First-principles data

| crystal | case | theory | remark | peak depth of the impinging Xe relative to the slab's highest atom (negative on the vacuum side) [Å] | greatest recoil energy of any of the slab's atoms [eV] |
|---|---|---|---|---|---|
| clean (111)-oriented platinum surface | one impact of a neutral 14.3 eV Xe atom, impact at 45° to the surface normal on a slab at 0 K, incoming line at perpendicular distances of 1.40 and 1.12 Å from two uppermost Pt atoms | PBEsol molecular dynamics | not checked against measurements; one trajectory, not a mean | -1.49 | 3.09 |